C3Ca3I2 in Cmcm, orthorhombic by r2SCAN+rVV10 → volume 22.1 Å³/atom